At the DD-r²SCAN level, a pair made of a missing nitrogen atom and a substitutional hafnium impurity at the aluminum site in wurtzite AlN (lowest-energy configuration for each charge state) (remark: not checked against measurements) shows a relaxation volume at charge +1, Fermi level at the top of the valence band of 5.4 Å3, a defect relaxation volume in charge state +1 at EF = E_CBM of 12.5 Å3, a slope of defect formation energy vs. (001) biaxial tensile strain, charge state +1, Fermi level at VBM of -92 meV/%, a dE_f/dε for uniaxial stress ∥ [100] (ε > 0 in tension, q = +1, EF = E_VBM, min. over orientations) of -77 meV/% and a formation energy change per unit tensile strain under [100] uniaxial stress, highest value over orientations, q = +1, EF at the valence band maximum of -10 meV/%. At the DFT (r2SCAN) level, an O atom (bonded to 2 In and 2 Ga; 3.08 Å from the defect) at interstitial H (charge +1; as a hydroxyl; nearest metals Ga at 2.4 Å, In at 2.6 Å, In at 2.7 Å, In at 2.9 Å and Ga at 3.1 Å) in amorphous In-Ga-O with In:Ga = 1:2 (remark: such values missed their lab check; a learned potential made the glass) shows an oxygen-17 quadrupolar coupling C_Q of -3.45 MHz and an EFG asymmetry parameter η of 0.45. At the transition-state theory with Eckart tunneling on PBE0-D3(BJ)//ωB97X-D3(BJ) level, the gas-phase addition WOF4 + SiCl(CH3)3 → W(Si(CH3)3(O))ClF4 (remark: not checked against measurements; may be far slower at low pressure) shows a decadic logarithm of the reaction rate constant in cm³ per molecule per second at 100 °C in the high-pressure limit of -26.9, a decadic logarithm of the reaction rate constant in cm³ per molecule per second at 200 °C in the high-pressure limit of -24.5, a decadic logarithm of the reaction rate constant in cm³ per molecule per second at 300 °C in the high-pressure limit of -22.9 and a decadic logarithm of the reaction rate constant in cm³ per molecule per second at 400 °C in the high-pressure limit of -21.7. According to r²SCAN+rVV10, the reaction O-H* + O-Al(acac)2* → (O)2Al(acac)* + Hacac (later ligand exchange; following O-H* + Al(acac)3 → O-Al(acac)2* + Hacac; the grafted Al is bonded to one O of the surface) on OH-terminated amorphous SiO2 (4.1 OH nm⁻²) (periodic cell with a 1.45 nm² cross section) (remark: not checked against measurements; may be largely strain; one patch of a glass that a learned potential made) has a reaction energy to the separated products of 1.91 eV, a reaction energy to the adsorbed products, before desorption of 1.08 eV and an E_des of the gas-phase product of 0.83 eV. At the DFT (r2SCAN) level, an As dangling bond (backed by two Ga) near the interface of Al2O3 on As-terminated GaAs(001) (0.7 Å into the GaAs from interface 1, the upper As-terminated (001) face of GaAs against Al2O3, total charge 0, reaction: among the atoms of As• + HCl, a step that breaks Cl-H and forms As-H and Al-Cl) (remark: one path at one site in one model; a more direct path may be much lower; not checked against measurements) shows an apparent activation energy relative to the separated neutral dangling bond and gas-phase HCl of 0.75 eV. According to rev-vdW-DF2//r²SCAN+rVV10, the etch step O3(g) → O (on 3 Ta) + O2 (near the surface, with no covalent bond to it) (O3 breaking its O-O bond) on bare θ-TaN(0001), ending in Ta (0.89 nm² cell) (remark: not checked against measurements; its electronic state is in doubt; the surface is metastable, as it has a lower form) has an E(product) − E(separated reactants) of -6.96 eV. According to DFT (r2SCAN), gold diffusing by the vacancy mechanism in IrSi in No. 62 (at a Si lattice site with a paired Si vacancy, cell axes ordered b < a < c) has a Bader charge of Au in the lowest-energy configuration of -0.27 e, a m_Au, lowest-energy state of 0 Bohr magnetons, a defect-induced volume change upon relaxation, lowest-energy state of 3.1 Å3, a shortest Au-Si distance in the lowest-energy state of 2.59 Å and a shortest Au-Ir distance in the lowest-energy state of 2.63 Å. According to r²SCAN+rVV10, the ligand transfer F* + BI3 → I* + BFI2, which hands I to a top Al atom (originally bonded to 3 O and 3 F) on fluorinated α-Al2O3(0001) with 15.3 F/nm² (lateral cell area of 1.37 nm²) (remark: not checked against measurements) has an adsorption energy E_ads prior to reaction, with negative values for exothermic adsorption of -0.40 eV and a ΔEr between separated reactants and separated products, surface in its lowest-lying structure found of 1.14 eV. At the DFT (r2SCAN) level, W substitution for Ni at the coincidence-lattice interface between NiAl(110) and O-terminated α-quartz SiO2(0001) (one solute atom per 1.74 nm², with SiO2 strained 2.9% and 0.8% to fit a 15:8 surface-cell match at 30° rotation) (remark: this method missed its lab check; an idealized interface, with no sites tried inside the SiO2; the partner has distorted; the conductor would break within itself first; the fracture surfaces are metastable; the bare oxygen-rich face may have a lower form) shows a Rice-Wang embrittlement energy per solute atom, signed negative for embrittlers and positive for cohesion enhancers, solute ending up on the NiAl fracture surface of 0.10 eV and a segregation-induced change in W_sep per unit area (solute staying on the NiAl fracture surface) of 0.01 J/m². According to r²SCAN+rVV10, an unsupported (001) nanosheet comprising 6 cationic layers of orthorhombic Pca21-HfO2 ([001] polar axis, 1×2 in-plane cell, 2 × (OH⁻ added to the positive side, H⁺ to the negative side), 1 × Hf→Be substitution and 1 × O vacancy in each 52 Å² cell, dopants at mid-thickness) (remark: not checked against measurements) has a minimum Be–oxygen vacancy separation of 2.55 Å. At the harmonic transition-state theory on optB88-vdW//rev-vdW-DF2 level, the reaction Al(C2H5)(Cp)* → Al(C2H5)* + (Cp)* on Al-terminated NiAl(100) (remark: the same calculation in rev-vdW-DF2 missed its lab check on barriers; an adsorbate's ring lies on the surface, and has nearly left its metal) shows a log10 of the rate constant of the forward reaction in s⁻¹ at 200 °C of 8.9, a log10 of the rate constant of the forward reaction in s⁻¹ at 300 °C of 9.7 and a log10 of the rate constant of the forward reaction in s⁻¹ at 400 °C of 10.3. At the DFT (r2SCAN) level, an O atom (bonded to 4 Zn; 3.36 Å from the defect) at an O vacancy (charge 0; the missing O was bonded to 4 Zn; nearest metals Zn at 1.6 Å, Zn at 1.7 Å, Zn at 1.8 Å, Zn at 2.0 Å and Zn at 3.4 Å) in amorphous In-Zn oxide (In:Zn = 1:5) (remark: such values missed their lab check; a learned potential made the glass) shows an oxygen-17 quadrupolar coupling C_Q of -1.48 MHz and an EFG asymmetry parameter η of 0.39.